First-principles data

Calculations on ZnPt$_3$Sr$_2$Ge$_4$ (space group No. 115) with SevenNet-l3i5 (machine-learned potential) yield a lowest optical phonon at the zone centre (negative if imaginary) of -34.91 cm⁻¹. Calculations on CsNa2As (space group R3m) with r²SCAN yield a calculated smallest direct gap of 0.342 eV.